First-principles data

When Rb3Mn2GeCl9 (P-3m1, no. 164) is calculated with r2SCAN+U+rVV10, the electron effective mass in the ab plane is 0.51 mₑ and the effective mass of electrons along the crystallographic c axis is 0.98 mₑ.